With HSE06+D3, we obtain for a sheet of CaPS3 (R-3) (3 layers) an E$_{vac}$ − E$_{CBM}$ of 3.6 eV. With optB88-vdW, we obtain for the (010) surface of orthorhombic Cd$_{4}$ZnSe$_{2}$Te$_{3}$ (#44) (8.8 Å thick) an E$_{vac}$ − E$_{CBM}$ of 4.1 eV. With rVV10, we obtain for a 2D form of monoclinic Bi$_{2}$In$_{2}$Sb$_{2}$Te$_{9}$ (#8) (2-layer-thick film) (remark: doubtful) an E$_{vac}$ − E$_{CBM}$ of 5.2 eV. With SCAN, we obtain for the (11-20) surface of Ca2TeCl2 (P-3m1) (9.0 Å film) an E$_{vac}$ − E$_{CBM}$ of 1.8 eV. Calculations on the (11-20) surface of In3Ga2P4Sb (R3m) (8.2 Å film) with GGA-PBEsol yield an E$_{vac}$ − E$_{CBM}$ of 4.0 eV. With optB88-vdW, we obtain for the (001) surface of Mg4VO5 (I4/m) (8.5 Å film) (remark: not the ground state) an E$_{vac}$ − E$_{CBM}$ of 1.5 eV. Calculations on the (010) surface of orthorhombic ordered Cd$_{0.5}$Hg$_{0.5}$S (#26) (7.2 Å thick) with r²SCAN+rVV10 yield an E$_{vac}$ − E$_{CBM}$ of 4.7 eV. With r²SCAN+SOC, we obtain for the (100) surface of tetragonal BaMgAsF (#129) (10.9 Å thick) an E$_{vac}$ − E$_{CBM}$ of 2.2 eV. With MS0, we obtain for the (001) surface of Rb2ZrCl2I4 (C2/m) (12.8 Å film) an E$_{vac}$ − E$_{CBM}$ of 3.4 eV. With GGA-PBEsol, we obtain for a (111)-oriented film of MoO$_{2}$ (film thickness ~8 Å) an E$_{vac}$ − E$_{CBM}$ of 4.5 eV. With optPBE-vdW, we obtain for the (100) surface of tetragonal In$_{4}$AlP$_{4}$As (#119) (6.2 Å thick) an E$_{vac}$ − E$_{CBM}$ of 4.8 eV. Calculations on the (100) surface of tetragonal Sr$_{2}$NiO$_{3}$Cl (#129) (7.6 Å thick) with r²SCAN yield an E$_{vac}$ − E$_{CBM}$ of 4.8 eV. Calculations on the (110) surface of monoclinic La$_{3}$CuO$_{6}$ (#10) (12.6 Å thick) with GGA-PBEsol yield an E$_{vac}$ − E$_{CBM}$ of 4.5 eV. With LDA, we obtain for the (100) surface of orthorhombic MgCdZnS$_{3}$ (#44) (7.9 Å thick) an E$_{vac}$ − E$_{CBM}$ of 4.3 eV. With N12-SX, we obtain for the (10$\bar{1}$1) surface of rhombohedral Sn$_{2}$Se$_{3}$ (#167) (5.8 Å thick) (remark: doubtful: this k-mesh is coarse for a metal) an E$_{vac}$ − E$_{CBM}$ of 4.3 eV. With HISS, we obtain for a (001) film of PbF3 (about 9 Å thick, with Cl for the outermost F) an E$_{vac}$ − E$_{CBM}$ of 5.1 eV. Calculations on the (100) surface of monoclinic CuSn$_{2}$GaO$_{4}$ (#12) (16.9 Å thick) with HISS yield an E$_{vac}$ − E$_{CBM}$ of 3.0 eV. With LAK, we obtain for a 2D form of rhombohedral PbSnSe$_{2}$ (#160) (1-layer slab) (remark: doubtful) an E$_{vac}$ − E$_{CBM}$ of 5.0 eV. Calculations on the (001) surface of monoclinic Bi$_{3}$GaO$_{6}$ (#14) (12.2 Å thick) with r²SCAN (remark: doubtful: the cells may differ in a second way, such as a distortion that only some of them made, so their differences needn't come from the stated change) yield an E$_{vac}$ − E$_{CBM}$ of 2.5 eV. With GGA-PBEsol, we obtain for the (11$\bar{2}$0) surface of rhombohedral Pb$_{3}$SnO$_{6}$ (#148) (8.9 Å thick) an E$_{vac}$ − E$_{CBM}$ of 4.6 eV. With HSE03, we obtain for a 2D form of trigonal CdI$_{2}$ (#164) (1-layer slab) an E$_{vac}$ − E$_{CBM}$ of 3.6 eV. With HSE06+D3, we obtain for a 2D form of monoclinic MgCd$_{2}$Cl$_{6}$ (#12) (3-layer-thick film) an E$_{vac}$ − E$_{CBM}$ of 3.5 eV. With HSEsol+SOC, we obtain for the (100) surface of In2Ga3P5 (I-4m2) (4.0 Å film) an E$_{vac}$ − E$_{CBM}$ of 3.6 eV. Calculations on a 2D form of monoclinic WSSe (#6) (4-layer-thick film) with LDA (remark: doubtful) yield an E$_{vac}$ − E$_{CBM}$ of 4.4 eV. With GGA-PBEsol, we obtain for the (110) surface of tetragonal ordered Hf$_{0.5}$Zr$_{0.5}$O$_{2}$ (#141) (3.6 Å thick) an E$_{vac}$ − E$_{CBM}$ of 2.4 eV. Calculations on the (11-20) surface of CdCN2 (R-3m) (15.9 Å film) with sX-LDA yield an E$_{vac}$ − E$_{CBM}$ of 2.8 eV. With GGA-PBEsol, we obtain for the (010) surface of monoclinic Hg$_{2}$Zn$_{2}$S$_{3}$Se (#8) (4.0 Å thick) an E$_{vac}$ − E$_{CBM}$ of 3.9 eV. With r²SCAN, we obtain for the (001) surface of CsAuSe3 (C2/c) (10.6 Å film) an E$_{vac}$ − E$_{CBM}$ of 3.4 eV. With HISS, we obtain for the (010) surface of monoclinic Ag$_{2}$HgGeSSe$_{3}$ (#8) (8.3 Å thick) an E$_{vac}$ − E$_{CBM}$ of 4.2 eV. With WC, we obtain for the (010) surface of MgPb2SnSe4 (C2/m) (10.4 Å film) an E$_{vac}$ − E$_{CBM}$ of 4.2 eV. Calculations on the (11$\bar{2}$0) surface of rhombohedral CaZnSbH (#160) (6.4 Å thick) with HSE yield an E$_{vac}$ − E$_{CBM}$ of 3.1 eV. Calculations on a 2D form of MnS$_{2}$ with HISS yield an E$_{vac}$ − E$_{CBM}$ of 5.6 eV.